Computed values

orthorhombic Al4 Au2 Ba1 (Pnma, no. 62)
functional: DFT (r2SCAN)
barium 5p occupation number per atom: 5.9
E_F-referenced center of mass of the occupied Ba 5p partial DOS: -13.52 eV
gold 5d occupation number per atom: 9.5
E_F-referenced center of mass of the occupied Au 5d partial DOS: -5.82 eV
aluminum 3p occupation number per atom: 2.4
E_F-referenced center of mass of the occupied Al 3p partial DOS: -3.55 eV

WAl2 (P6422)
functional: DFT (r2SCAN)
density of states at the Fermi level: 0.73 per eV per atom